We ran PW6B95-D3(BJ)//ωB97X-D3(BJ) on the oxidative addition reaction RhCl(PF3) + HF → RhHClF(PF3) in the gas phase (remark: the same calculation in ωB97M-V missed its lab check on activation energies) and found that its activation enthalpy at 298 K relative to the separated reactants on the triplet surface is 132.1 kJ mol⁻¹. When Ta on Hf's site in HfZrO4 in Pc (net spin 1 μB at charge 0 and 2 μB at charge -1) is calculated with r²SCAN (remark: from an extrapolated curve; such barriers missed their lab check, and real ones can be far lower), the Eb,n (classical, CC diagram, q = 0 before capture) is 0.05 eV and the electron capture barrier from Marcus theory (initial charge state 0) is 0.06 eV. When the gas-phase reaction between Ga(C2H5)3 and atomic Cl yielding Ga(CH3CH)(C2H5)2 and HCl by abstraction is calculated with ωB97M-V//ωB97X-D3(BJ), the Eckart transmission coefficient for the highest-energy transition state at 100 °C is 1, the Eckart transmission coefficient for the highest-energy transition state at 200 °C is 1, the Eckart transmission coefficient for the highest-energy transition state at 300 °C is 1 and the Eckart transmission coefficient for the highest-energy transition state at 400 °C is 1. When an isolated Ir adatom on 1 ML pseudomorphic Cu/Ir(111) is calculated with transition-state theory on RPBE with r2SCAN+rVV10's prefactor (remark: not checked against measurements; it's partly embedded in the top layer; the added element's arrangement is assumed), the single-path hopping rate in the most favorable direction at 25 °C is 120000 s⁻¹, the single-path hopping rate in the most favorable direction at 100 °C is 4.3e+06 s⁻¹, the single-path hopping rate in the most favorable direction at 250 °C is 2.5e+08 s⁻¹ and the single-path hopping rate in the most favorable direction at 400 °C is 2.4e+09 s⁻¹. We ran LAK on r2SCAN geometries on an O atom (bonded to 2 In and 2 Zn; 3.76 Å from the defect) at interstitial H (charge -1; as a hydroxyl; nearest metals Zn at 2.3 Å, Zn at 2.4 Å, In at 2.5 Å, Zn at 2.7 Å and Ga at 2.8 Å) in amorphous phase of In-Ga-Zn-O with 5:1:3 cation stoichiometry (remark: such values missed their lab check; a learned potential made the glass; the structure isn't a minimum in HSE06; it may ionize in a larger cell; metals trap two of the electrons, and in HSE06 such forms are almost never as stable as charge +1; includes a lasting rearrangement of the glass; the sign means little, as η is near 1) and found that its ¹⁷O C_Q is -1.48 MHz. We ran r²SCAN on a substitutional Ag impurity at the Ru site in RuTi in Pm-3m, No. 221 and found that its QTAIM atomic charge q(Ag) is -0.99 e, its Ag site moment, m(Ag) is 0 Bohr magnetons, its V_rel is 4.3 Å3, its minimum Ag-Ti distance is 2.71 Å and its minimum Ag-Ru distance is 3.07 Å. We ran LAK on r2SCAN geometries on an In atom (bonded to 5 O; 3.41 Å from the defect) at an O vacancy (charge +2; the missing O was bonded to 3 In; nearest metals In at 2.2 Å, In at 2.4 Å, In at 2.7 Å, Zn at 2.9 Å and In at 3.4 Å) in amorphous In-Zn oxide (In:Zn = 5:1) (remark: such values missed their lab check, which had only other elements; a learned potential made the glass) and found that its quadrupole coupling constant C_Q of ¹¹⁵In is 90 MHz. When the recoil ejection of Mo from the surface of bare β-Mo2N(001) (single trajectory, Mo bonded to 2 N atoms of the slab and 0.43 Å lower than the highest atom, given 7.835 eV of kinetic energy along the outward normal, 1.44 nm² supercell, T = 0 K) is calculated with r2SCAN molecular dynamics, the attractive force drawing Mo back to the surface after 14.6 fs is 2.82 eV/Å, the attractive force drawing Mo back to the surface after 27.37 fs is 2.94 eV/Å, the attractive force drawing Mo back to the surface after 44.12 fs is 3.16 eV/Å, the attractive force drawing Mo back to the surface after 63.76 fs is 2.43 eV/Å, the attractive force drawing Mo back to the surface after 89.03 fs is 1.30 eV/Å and the attractive force drawing Mo back to the surface after 122.71 fs is 0.81 eV/Å. We ran HSE06 on r2SCAN+rVV10 geometries on layered hexagonal (held flat) AlN with Hf on 2.08% of the cation sites and C on 2.08% of the anion sites (stress-free, one quasi-random Al47HfCN47 cell) (remark: not checked against measurements) and found that its VBM position with the wurtzite VBM as zero, anion-aligned is 0.84 eV and its CBM relative to wurtzite CBM (aligned at the anions) is 0.31 eV. We ran RPBE//rev-vdW-DF2 on the reaction Zr(N(CH3)2)3(Cp)* → Zr(N(CH3)2)2(Cp)* + N(CH3)2* on Si-terminated ZrSi2(021) (axes c < a < b) (remark: this method puts whole depositions too far uphill) and found that its ΔrE for separately adsorbed species is -0.93 eV. When polar orthorhombic Hf0.5Zr0.5O2 with Sn substituting for 6.25% of the cations ((111) layer under equibiaxial strain of +2%, one Hf15Zr15Sn2O64 special quasi-random cell, domain-wall-free switching with interchange of spacer and polar sublayers) is calculated with r2SCAN+rVV10 (remark: not checked against measurements; another path to the same state is lower), the ferroelectric switching barrier is 50.4 meV per formula unit. We ran binary-encounter-Bethe (BEB) theory on Hartree-Fock orbitals with an ωB97M-V threshold on gaseous Co(CO)2(NO)(thf) (name: dicarbonyl(nitrosyl)(tetrahydrofuran)cobalt) (remark: not checked against measurements; its ionization threshold is unsure; Hartree-Fock's electronic state differs from DFT's, so it's rougher; spin-contaminated) and found that its peak total electron-impact ionisation cross-section is 21.0 Å² and its electron kinetic energy at the ionisation cross-section peak (E_peak) is 95 eV. When the gas-phase abstraction Pt(CH3)2(cod) + NH2 → Pt(cyclo[CH2CH2CHCHCH2CHCHCH])(CH3)2 + NH3 (cod: 1,5-cyclooctadiene) is calculated with r2SCAN-D4//ωB97X-D3(BJ) (remark: the same calculation in ωB97M-V missed its lab check on activation energies), the enthalpy barrier at 298 K with respect to the free reactants on the doublet potential energy surface is -9.0 kJ mol⁻¹. We ran r²SCAN on an excess Co atom in non-crystalline Hf2Si2O5N2 (mean over the most stable site of each cell) (remark: not checked against measurements; a learned potential made the glass; charge or spin leaves the guest in some cells) and found that its transition level ε(3+/2+) measured from the VBM is 0.05 eV. When Be diffusing by the vacancy mechanism in Hf in P63/mmc, No. 194 (substitutional on the Hf site, paired with V_Hf) is calculated with RPBE on r2SCAN geometries (remark: not checked against measurements), the in-plane migration barrier, (001) plane is 0.78 eV, the upper-bound activation energy for migration in three dimensions is 0.90 eV, the highest transition-state energy among the impurity hops, referenced to the ground-state impurity–vacancy complex is 0.78 eV and the binding energy of the solute–vacancy pair (positive values mean binding) is -0.02 eV. We ran one-shot HSE06 on r2SCAN+rVV10 orbitals and geometries on c-CeO2(111) (fluorite, Fm-3m, free-standing slab, 5 cation layers) (adsorbate density 3 HF/51 Å² on each face) (remark: not checked against measurements; sensitive to the arrangement of H; one-shot gaps come out too wide in this compound; the k-mesh can miss a band edge) and found that its depth of the bulk conduction band minimum below the mean vacuum level of the two faces is 4.05 eV. We ran HSE on an H-containing Si vacancy near the interface of Si4O5N2 on (001) Si (distance from interface 1 into the Si: 1.0 Å) (remark: one site in one model; the defect moves or rebonds away from this site) and found that its total spin moment in charge state -1 is 0.00 Bohr magnetons, its H–Si bond length, the shortest bond of the H atom, in charge state -1 is 1.486 Å and its net atomic charge on the H atom from IAO population analysis, charge state -1 is -0.04 e. We ran LAK on r2SCAN geometries on an O atom (bonded to 1 In and 3 Zn; 3.70 Å from the defect) at interstitial H (charge +1; as a hydroxyl; nearest metals Zn at 2.4 Å, Zn at 2.4 Å, In at 2.7 Å, In at 2.9 Å and Ga at 3.0 Å) in amorphous phase of In-Ga-Zn-O with 3:1:1 cation stoichiometry (remark: such values missed their lab check; a learned potential made the glass) and found that its ¹⁷O C_Q is -1.41 MHz. We ran RPBE on rescaled r2SCAN geometries on a free-standing 4.02 nm thick (0001) film of Re in P63/mmc (18 atomic layers, 300 K, current along [1-100]) (remark: not checked against measurements; a lower magnetic state may have been missed) and found that its ballistic electrical conductance per unit width with a rigid -0.2 eV shift of the Fermi level is 63.2 G₀/nm, its ballistic electrical conductance per unit width with a rigid -0.1 eV shift of the Fermi level is 57.0 G₀/nm, its ballistic electrical conductance per unit width with a rigid +0.1 eV shift of the Fermi level is 50.3 G₀/nm and its ballistic electrical conductance per unit width with a rigid +0.2 eV shift of the Fermi level is 51.3 G₀/nm. We ran LAK on r2SCAN geometries on a Zn atom (bonded to 4 O and 1 H; to 4 O without the defect; 1.87 Å from the defect) at interstitial H (charge -1; as H on metal; nearest metals Zn at 1.6 Å, Zn at 1.9 Å, Zn at 2.1 Å, Zn at 3.0 Å and Zn at 3.1 Å) in non-crystalline In-Zn oxide of metal composition In:Zn = 1:5 (remark: such values missed their lab check; a learned potential made the glass; usually not the lowest form at this charge; the sign means little, as η is near 1) and found that its zinc-67 quadrupolar coupling C_Q is 15.9 MHz. We ran r2SCAN on r2SCAN+rVV10 geometries on an Al atom (in C4H10AlO; bonded to O and C, and to 2 O of the surface) of reacted AlMe2(OiPr) (split into C4H10AlO (on Cu and O) and CH3 (on O)) on clean (111) surface of Cu2O (θ = 0.81 nm⁻²) (remark: another termination may be more stable; the surface is metastable, as it has a lower form; includes a rearrangement of the slab; other products may be lower) and found that its atoms-in-molecules (AIM) charge on Al in the ground state is 2.41 e, its Al Bader charge (core-hole state, incl. hole charge) is 2.74 e and its screening electrons gained by the adsorbate with the core hole (Bader count, which overstates charge transfer) is 0.24. We ran r2SCAN on HSE06 geometries on the Si–Si complex (Si(Hf)–Si(Hf)) in hafnon (HfO4Si) (charge +1, spin 1/2, about C1 symmetry, nucleus: Hf with 8 O at 1.98 to 2.35 Å, 2.35 Å from the atom with the most spin) and found that its spin-up minus spin-down electron count in the atom's Voronoi cell is -0.009 electrons. When the gas-phase dissociation LaH(tBu)2⁺ → LaH(tBu)⁺ (rearranged) + tBu is calculated with ωB97M-V//ωB97X-D3(BJ) (remark: not checked against measurements), the dissociation energy at 0 K is 1.11 eV. We ran TASK on r2SCAN+rVV10 geometries on a polar Pca2_1 Hf0.5Zr0.5O2(001) slab between the O faces of two RuO2(100) electrodes shorted together (8 cation planes thick, ordered alloy, rutile RuO2 strained to fit the film, abrupt single-domain model, polarization counted from cubic fluorite, with 1 O removed for each outermost cation at its top interface, polarized away from the top interface) (remark: not checked against measurements; an electrode reconstructed; sensitive to spin) and found that its out-of-plane electric field in the film (negative when opposite to the polarization) is -2.1 MV/cm. We ran HSE06 + transition-state theory with r2SCAN prefactors on an O vacancy holding two H in amorphous In-Ga oxide (In:Ga = 1:1) (mean over sites) (remark: a learned potential made the glass; not checked against measurements; leaves out hops that are too fast for the theory, which lowers the mean) and found that its log10(k/s⁻¹) of the lowest-barrier metal-to-metal H hop at 100 °C, q = 0 is -3.0, its log10(k/s⁻¹) of the lowest-barrier metal-to-metal H hop at 250 °C, q = 0 is 1.6 and its log10(k/s⁻¹) of the lowest-barrier metal-to-metal H hop at 400 °C, q = 0 is 4.1. When gaseous MoCl3Br (name: bromotrichloromolybdenum) is calculated with binary-encounter-Bethe (BEB) theory on G0W0 levels//ωB97X-D3(BJ) (remark: not checked against measurements), the total ionisation cross section σ_ion for 70 eV electrons is 19.1 Å², the total ionisation cross section σ_ion for 100 eV electrons is 18.3 Å², the total ionisation cross section σ_ion for 200 eV electrons is 14.1 Å², the total ionisation cross section σ_ion for 500 eV electrons is 8.08 Å² and the total ionisation cross section σ_ion for 1000 eV electrons is 4.85 Å². We ran HSE06 on r2SCAN geometries on a Zn atom (bonded to 4 O at 1.89 to 2.16 Å) in amorphous phase of In-Ga-Zn-O with 2:1:3 cation stoichiometry (melt-quench model no. 6, without defects) (remark: such values missed their lab check; a learned potential made the glass) and found that its zinc-67 quadrupolar coupling C_Q is 28.4 MHz. We ran PBEsol ΔSCF on r2SCAN+rVV10 geometries on a surface Ti atom (bonded to 8 Si, and to Si of the adsorbate; level with the adsorbate-free surface's top heavy atom; one of 2 alike) beside reacted SiI4 (split into Si (on Si and Ti) and 4 × I (on Ti)) on bare C54-TiSi2(001) (coverage 0.64 per nm²) (remark: its lab check passed, but had no case like this; the thin slab distorts; the surface is metastable, as it has a lower form; other products may be lower) and found that its ΔEB(Ti 2p3/2) relative to the substrate line is 0.52 eV. When the reaction Si-N + HBr → Si-Br + H-N of one molecule with one Si-N bond in amorphous Si40O40N18C10H14 cell representing SiOCN with 11 at.% H (mean value for 3 representative bonds) is calculated with PBE0-D3(BJ) on r2SCAN+rVV10 geometries (remark: the same calculation in r2SCAN+rVV10 missed its lab check on reaction energies; the glass is a bond-switching model; many such bonds gave no path; at some sites the attacked bond doesn't fully break), the energy of the product minus that of the free molecule plus the empty glass is 0.68 eV. When the reaction O-H* + GeH4 → O-GeH3* + H2 (first ligand exchange) on α-Al2O3(0001) hydroxylated to 15.3 bridging OH/nm² (slab area 1.37 nm² per cell) is calculated with HSE06-D3(BJ)//r2SCAN+rVV10 (remark: not checked against measurements), the binding energy of the reactant to the surface (negative if bound) is -0.35 eV, the ΔE_rxn (separated reactants → separated products) is 0.03 eV, the reaction energy from separated reactants to separated products at the most favorable site found is -0.19 eV, the relative energy of the adsorbed product state before desorption (separated reactants = 0) is -0.09 eV and the energy of desorption of the volatile reaction product is 0.12 eV. We ran LC-ωPBE-D3(BJ)/SMD//B3LYP-D4 on the cleavage of the Ge–Ge bond in GeH2(GeH3)-GeH3 (Ge cluster model) by F⁻ in aqueous solution (6 more waters included explicitly, 1 mol dm⁻³ etchant, proceeds directly with no adduct) (remark: this method missed its lab check; the change with temperature is unreliable; ωB97M-V's barriers for Ge and SiGe are far above those from measured etch rates) and found that its per-bond log10 TST rate (rate in s⁻¹) for 1 M etchant at T = 80 °C is -11.7. When a substitutional Hg impurity at the Si site in zincblende GeSi in F-43m, No. 216 (an ordered alloy, charge -1, spin 1/2, about Cs symmetry, nucleus: Hg with 4 Ge at 2.50 to 2.63 Å, part of the defect, 2.63 Å from the atom with the most spin) is calculated with PBEsol on HSE06 geometries (remark: sensitive to the k-mesh; the isotropic part lacks core polarization), the isotropic ¹⁹⁹Hg hyperfine coupling a is -70.9 MHz and the anisotropic ¹⁹⁹Hg hyperfine constant b (A∥ = a + 2b) is 98.7 MHz.